Simulation summary

* PuO(AsO4) [C2/c]: r2SCAN average volume per atom 15.6 Å3/atom
* Ba2LaTaO6 [C2/m]: r2SCAN m_e* along b 0.51 m₀, electron effective mass at 2° from the c axis 0.60 m₀, m_e* (2° from a*) 16 m₀
* Bi₂LaO₇Ta [Imma, orthorhombic]: r2SCAN formation enthalpy -2.42 eV per atom
* Ba₃Sn₃Zn [C2/m, monoclinic]: r2SCAN average partial charge on barium by Bader partitioning 1.19 e, average partial charge on zinc by Bader partitioning -0.23 e, average partial charge on tin by Bader partitioning -1.11 e
* InMgMnS₄ [Imma, orthorhombic]: r2SCAN logarithmic volume derivative of the magnetic moment 0.38, bulk modulus under hydrostatic loading 72.7 GPa
* Mo2Pd4Pt3 [P-1]: r2SCAN DOS at the Fermi level 0.71 per eV per atom
* GeO₅PV [P1̄, triclinic]: r²SCAN+U number of electrons in occupied 3p states per P atom 1.0, mean energy of the filled phosphorus 3p states measured from the valence band edge -7.10 eV, number of electrons in occupied 2p states per O atom 5.0, mean energy of the filled oxygen 2p states measured from the valence band edge -4.77 eV
* AgPd₅Zn₄ [P4/mmm, tetragonal]: r2SCAN unscreened plasma frequency 6.89 eV, v_F,rms 10.9 ×10⁵ m/s, resistivity–mean free path product (ρλ) 11.8 ×10⁻¹⁶ Ω m², minimum plasma energy ħω_p 6.36 eV, largest principal value of ω_p 7.83 eV, ρλ product along the best axis 9.68 ×10⁻¹⁶ Ω m²